Computed values

Formula, Symmetry, System, Theory, Remark, Result
tetragonal B2NAs, "P-4m2, tetragonal", uniaxial strain ε = -3% along [110], revTPSS, -, E_strain 8.699 meV atom⁻¹; uniaxial stress σ (positive in tension) -9.506 GPa
ZnTe, F-43m, "+1% biaxial strain in the (001) plane, other dimensions held", PET-OMAD-S (machine-learned potential), -, E_strain 1.841 meV atom⁻¹; mean in-plane normal stress in the tension-positive convention 1.029 GPa
sphalerite (ZnS), -, strained +2.25% in shear between [001] and [110], PET-OMAD-S (machine-learned potential), -, E_strain 1.418 meV atom⁻¹; shearing stress 1.060 GPa
2H-SnS2, -, -1% (0001) biaxial strain, LDA, -, E_strain 2.194 meV atom⁻¹; mean in-plane normal stress in the tension-positive convention -1.593 GPa
Mg3ZnO4, P4/mmm, "-2.4% biaxial strain in the (001) plane, other dimensions held", r2SCAN, -, E_strain 15.72 meV atom⁻¹; mean in-plane normal stress in the tension-positive convention -11.63 GPa
hcp Ag, "P63/mmc, hexagonal", +0.5% (0001) biaxial strain, PBE, doubtful, E_strain 0.445 meV atom⁻¹
hexagonal ordered Mg0.5Zn0.5O, "P-6m2, hexagonal", -1% (0001) biaxial strain, PET-MAD-S 1.6 (machine-learned potential), -, E_strain 1.760 meV atom⁻¹; mean in-plane normal stress in the tension-positive convention -2.602 GPa
tetragonal PbTiO3, "P4mm, tetragonal", +2% (001) biaxial strain, PET-OMAD-S (machine-learned potential), -, E_strain 4.666 meV atom⁻¹; mean in-plane normal stress in the tension-positive convention 3.299 GPa
hexagonal ordered Ge0.5Si0.5C, "P-6m2, hexagonal", strained +1.5% in shear between [11-20] and [0001], r²SCAN+rVV10, -, E_strain 0.084 meV atom⁻¹; shearing stress 0.115 GPa
rhombohedral HfSiC2, "R3m, rhombohedral", uniaxial strain ε = +2% along [0001], PBEsol, -, E_strain 5.051 meV atom⁻¹; uniaxial stress σ (positive in tension) 6.396 GPa
fluorite-type PtAl2, Fm-3m, +2.4% biaxial strain in the (110) plane, EAM (force field), -, E_strain -6.305 meV atom⁻¹; mean in-plane normal stress in the tension-positive convention -2.640 GPa
tetragonal ordered Mg0.5Zn0.5Te, "P-4m2, tetragonal", "ε_biax = -4.5% in the (001) plane, all other strains zero", PBEsol, -, E_strain 41.96 meV atom⁻¹; mean in-plane normal stress in the tension-positive convention -5.108 GPa
zinc-blende Si0.5Ge0.5, -, -2.4% (001) biaxial strain, LDA, -, E_strain 12.18 meV atom⁻¹; mean in-plane normal stress in the tension-positive convention -3.986 GPa
cubic ZrPtGe, "F-43m, cubic", +2% (111) biaxial strain, MACE-MPA-0 (machine-learned potential), -, E_strain 13.00 meV atom⁻¹; mean in-plane normal stress in the tension-positive convention 5.121 GPa
C, R-3m, -2% biaxial strain in the (0001) plane, LDA, -, E_strain 29.30 meV atom⁻¹; mean in-plane normal stress in the tension-positive convention -27.87 GPa
cubic Be2C, "Fm-3m, cubic", "ε = +1.6% along [111], all other strain components zero", optB86b-vdW, -, E_strain 2.397 meV atom⁻¹; uniaxial stress σ (positive in tension) 6.948 GPa